Computed values

r2SCAN+rVV10 gives the reaction O-H* + MoO2Cl2 → O-MoO2Cl* + HCl at a full inhibitor layer of octylphosphonic acid (bound by OctPO3H2 → OctPO3H2*; 4.5 per nm²) on a-Al2O3 with a surface OH coverage of 7.2 per nm² (1.11 nm² of surface per supercell) (remark: not checked against measurements; an unconfirmed saddle; one patch of a glass that a learned potential made; the reference layer relaxed to a lower form; the slab has a lower form) a ΔETS (vs. separated reactants) of 1.67 eV and an activation barrier from the adsorbed state of 2.11 eV.

transition-state theory on optB88-vdW//r2SCAN+rVV10 predicts that tricarbonyl(cycloheptatriene)molybdenum adsorbed on a full inhibitor layer of ethanol (bound by EtOH → C2H5O* + ½ H2; 6.7 per nm²), less one molecule per cell, on pristine (100) surface of TiN (1.78 nm² of surface per supercell) (remark: not checked against measurements; with estimated vibrations) has an Arrhenius desorption activation energy of the intact molecule at 250 °C of 0.71 eV, a decadic logarithm of the molecular desorption rate constant in s⁻¹ at 150 °C of 9.4, a decadic logarithm of the molecular desorption rate constant in s⁻¹ at 250 °C of 11.1 and a decadic logarithm of the molecular desorption rate constant in s⁻¹ at 350 °C of 12.2.

transition-state theory on r2SCAN+rVV10 gives tricarbonyl(trimethylenemethane)ruthenium adsorbed on a full inhibitor layer of aniline (bound by aniline → C6H6N* + H*; 1.7 per nm²) on clean a-HfO2 surface (1.19 nm² surface unit cell, gas-phase pressure of 10 Pa) (remark: not checked against measurements; one patch of a glass that a learned potential made; with estimated vibrations) a log10(equilibrium coverage) of the molecularly adsorbed species at 250 °C, as a fraction of sites and with reactions neglected of -7.0.

transition-state theory on optB88-vdW//r2SCAN+rVV10 predicts that the reaction [C4H9S]* + Ru(acac)2(CO)2 → [C4H9S]Ru(acac)2(CO)* + CO (Ru(acac)2(CO)2 = bis(acetylacetonato)dicarbonylruthenium) at a full inhibitor layer of butanethiol (bound by BuSH → C4H9S* + ½ H2; 5.7 per nm²) on bare Ru(0001) (1.57 nm² cell, gas at 10 Pa) (remark: not checked against measurements; from a constrained structure, not a true saddle; with estimated vibrations) has a log10 of the rate constant from the adsorbed state in s⁻¹ at 250 °C of -64.1.

transition-state theory on r2SCAN+rVV10 predicts that the reaction Co(C5H5)* + H2 → CoH(C5H5)* + H* (with that H on an atom that held the fragment) on methylated amorphous SiO2 (a model of SiOCH), with 2.8 Si-CH3 and 1.4 OH per nm², carrying the product of O-H* + CoCp2 → O-Co(C5H5)* + CpH (1.45 nm² surface unit cell, gas-phase pressure of 10 Pa) (remark: not checked against measurements; a spin crossing wasn't calculated; one patch of a glass that a learned potential made; the precursor's own reaction is doubtful; the slab may have a lower form; with estimated vibrations) has a log10 of the attempt frequency for reaction from the adsorbed state in s⁻¹ at 250 °C of 13.1 and a log10 of the rate constant from the adsorbed state in s⁻¹ at 250 °C of 5.4.

transition-state theory on optB88-vdW//r2SCAN+rVV10 predicts that SiH3(NSi2H6) adsorbed on a full inhibitor layer of butanethiol (bound by BuSH → C4H9S* + ½ H2; 6.1 per nm²), less one molecule per cell, on clean (111) surface of copper (1.48 nm² of surface per supercell) (remark: not checked against measurements; with estimated vibrations) has an Arrhenius desorption activation energy of the intact molecule at 250 °C of 0.53 eV, a decadic logarithm of the molecular desorption rate constant in s⁻¹ at 150 °C of 9.7, a decadic logarithm of the molecular desorption rate constant in s⁻¹ at 250 °C of 11.0 and a decadic logarithm of the molecular desorption rate constant in s⁻¹ at 350 °C of 11.8.

rev-vdW-DF2//r2SCAN+rVV10 gives the reaction Ru(PhEt)(Et-chd·H)* + H2 → RuH(PhEt)(Et-chd·H)* + H* (with that H on an atom that held the fragment) on β-Si3N4(0001) with 6.0 OH and 6.0 NH per nm², carrying the product of O-H* + Ru(PhEt)(Et-chd) → O-Ru(PhEt)(Et-chd·H)* (1.50 nm² of surface per supercell) (remark: not checked against measurements; a product has no bond to the surface, and might desorb; other bonds change too; the slab has a lower form) an E(adsorbed products) − E(separated reactants) of -0.76 eV.

transition-state theory on rev-vdW-DF2//r2SCAN+rVV10 gives butanal adsorbed on bare cubic TaN(100), distorted (1.54 nm² cell, gas at 10 Pa) (remark: not checked against measurements; a bond of the adsorbed molecule is much longer than in the gas; its electronic state is in doubt; the ideal slab's distortion is peculiar to this cell) a log10(equilibrium coverage) of the molecularly adsorbed species at 250 °C, as a fraction of sites and with reactions neglected of 0.0.

transition-state theory on optB88-vdW//r2SCAN+rVV10 gives the reaction MoCl5 → MoCl4* + Cl* at a full inhibitor layer of butyltrihydroxysilane (bound by Si(nBu)(OH)3 → SiC4H11O3* + ½ H2; 5.2 per nm²) on clean (110) surface of molybdenum (1.54 nm² surface unit cell, gas-phase pressure of 10 Pa) (remark: not checked against measurements; each molecule is taken to wait as the bound ion; from a constrained structure, not a true saddle; includes a rearrangement of the surface; the adsorbed precursor is ionized, so this holds only at about one per cell; the inhibitors move aside, over an unknown barrier; the reference layer relaxed to a lower form; the top may be a constrained point on the way into the layer; with estimated vibrations) a log10 of the rate constant from the adsorbed state in s⁻¹ at 400 °C of -13.7.

transition-state theory on r2SCAN+rVV10 gives the reaction [C4H9N]H* + HfCl4 → [C4H9N]HfCl3* + HCl at a full inhibitor layer of butylamine (bound by BuNH2 → C4H10N* + ½ H2; 6.1 per nm²), less one molecule per cell, on clean (110) surface of tungsten (1.48 nm² surface unit cell, gas-phase pressure of 10 Pa) (remark: not checked against measurements; from a constrained structure, not a true saddle; the top may be a constrained point on the way into the layer; with estimated vibrations) a log10 of the attempt frequency for reaction from the adsorbed state in s⁻¹ at 250 °C of 11.6.

r2SCAN+rVV10 gives the reaction Ru(tmm)(CO)3 → Ru(tmm)(CO)2* + CO (Ru(tmm)(CO)3 = tricarbonyl(trimethylenemethane)ruthenium) at a full inhibitor layer of (dimethylamino)trimethylsilane (bound by SiMe3(NMe2) + H* → SiC3H9* + C2H7N; 2.7 per nm²), less one molecule per cell, on native oxide of molybdenum, modeled as amorphous MoO3 with 4.1 OH per nm² (1.46 nm² of surface per supercell) (remark: not checked against measurements; from a constrained structure, not a true saddle; one patch of a glass that a learned potential made) a shift of the transition-state energy by the inhibitor, inhibited less uninhibited surface, each at its best site of 0.26 eV.

transition-state theory on ωB97M-V//r2SCAN+rVV10 predicts that the reaction O-H* + HfCp(NMe2)3 → O-Hf(C5H5)(NMe2)2* + HNMe2 (HfCp(NMe2)3 = (cyclopentadienyl)tris(dimethylamido)hafnium) on hydroxylated hexagonal La2O3(0001), with 10.0 OH per nm² (1.20 nm² cell, gas at 10 Pa) (remark: r2SCAN+rVV10 missed its lab check on sticking probabilities; includes a rearrangement of the surface; the slab has a lower form; the surface has many forms, and lower ones may exist) has an Arrhenius activation energy Ea with the adsorbed state as initial state, T = 250 °C of 0.29 eV and a log10 of the rate constant from the adsorbed state in s⁻¹ at 250 °C of 10.7.